Calculated properties

| crystal | space group | theory | remark | result |
|---|---|---|---|---|
| CaFeO₂Cl | C2/m, monoclinic | r2SCAN+U | - | largest atomic moment 3.81 μB; magnetisation 0.00 T; lead of parallel spins over the best other order -109 meV per magnetic atom |
| CuFeGeO₄ | Imma, orthorhombic | r2SCAN+rVV10 | the magnetic order is undecided | largest atomic moment 3.66 μB; magnetisation 0.80 T; size of the spin polarisation at Fermi level 100 %; lead of parallel spins over the best other order 1 meV per magnetic atom |
| Sr₂CrRuO₆ | C2/m, monoclinic | r2SCAN | - | largest atomic moment 2.15 μB; magnetisation 0.00 T; lead of parallel spins over the best other order -286 meV per magnetic atom |
| GdZnON | R-3m, rhombohedral | r2SCAN+rVV10 | - | largest atomic moment 6.81 μB; magnetisation 0.00 T; lead of parallel spins over the best other order -5 meV per magnetic atom |
| Ac₂NiTcO₆ | P2₁, monoclinic | r2SCAN+U | - | largest atomic moment 1.67 μB; magnetisation 0.00 T; lead of parallel spins over the best other order -77 meV per magnetic atom |
| Fe₂BeB₂ | Cmmm, orthorhombic | r2SCAN | - | largest atomic moment 1.84 μB; magnetisation 0.00 T; size of the spin polarisation at Fermi level 0.0 %; lead of parallel spins over the best other order -112 meV per magnetic atom |
| Mn₁₅CrO₂₄ | R-3, rhombohedral | r2SCAN+U | - | largest atomic moment 3.41 μB; magnetisation 1.74 T; lead of parallel spins over the best other order 7 meV per magnetic atom |
| ThCo₂Sn₂ | P4/nmm, tetragonal | r2SCAN | - | largest atomic moment 1.15 μB; magnetisation 0.00 T; size of the spin polarisation at Fermi level 0.0 % |
| MnBe₂B₂ | Immm, orthorhombic | r2SCAN | - | largest atomic moment 2.31 μB; magnetisation 0.00 T; size of the spin polarisation at Fermi level 0.0 %; lead of parallel spins over the best other order -59 meV per magnetic atom |
| KOsO₃ | Fd-3m, cubic | r2SCAN | - | largest atomic moment 1.09 μB; magnetisation 0.00 T; lead of parallel spins over the best other order -207.5 meV per magnetic atom |
| Fe₅Ti₃O₁₂ | P1, triclinic | r2SCAN+U | - | largest atomic moment 3.92 μB; magnetisation 0.67 T; lead of parallel spins over the best other order -68 meV per magnetic atom |
| Cs₃MnI₅ | I4/mcm, tetragonal | r2SCAN+rVV10 | the magnetic order is undecided | largest atomic moment 4.40 μB; magnetisation 0.00 T; lead of parallel spins over the best other order 0.0 meV per magnetic atom |